B2GP-PLYP-D3(BJ)//ωB97X-D3(BJ) gives the TiF⁺ + OH⁻ channel in the electron-impact ion-pair dissociation of gas-phase TiF(OH) (remark: not checked against measurements) a thermodynamic threshold energy at 0 K of 10.46 eV.